[LDA] RhSbV(110) surface (space group F-43m), film thickness 4.2 Å: net moment = 0.35 μB/atom
[optB86b-vdW] BaSnO3 (space group Imma), Sr substituting for Ba, 1 in 6 (remark: doubtful: it includes the strain energy of another functional's geometry): substitution energy = 0.12 eV